Computed values

Crystal; System; Functional; Remark; Result
interstitial H near the interfaces of the Si(001)/SiO₂/HfO₂ stack; 0.7 Å into Si from interface 1, upper Si(001)/SiO₂ interface, 2 Si bonds at q = +1, 1 Si bonds at q = -1; TASK; "one site in one model; the same calculation in HSE06 missed its lab check"; thermodynamic transition level ε(+1/-1) relative to the Si valence band maximum 0.76 eV
extra hydrogen atom in an interstitial position near the (001) Si/SiO₂ boundary (atomistic model 2); z = 5.3 Å into a-SiO₂ (z = 0 at interface 1), nearest bonded atoms 1 O at q = +1 and 1 Si at q = -1; HISS; "one site in one model; a metastable level in HSE06; its depth differs with its charge; the same calculation in HSE06 missed its lab check"; thermodynamic transition level ε(0/-1) relative to the Si valence band maximum 0.74 eV